Calculated properties

We ran r2SCAN+rVV10//rev-vdW-DF2 on NH3 adsorbed on Ru(0001) precovered with 9.8 CO per nm² (1.02 nm² cell) (remark: the same calculation in rev-vdW-DF2 missed its lab check on clean surfaces) and found that its surface binding energy of the adsorbate, E_b (negative if bound) is -1.84 eV and its change in adsorption energy relative to the clean surface (positive = weaker binding) is -0.54 eV.